First-principles data

According to LAK, tetragonal FePdPt$_2$ [P4/mmm, tetragonal] has a magnetization M of 1.20 μ_B/atom.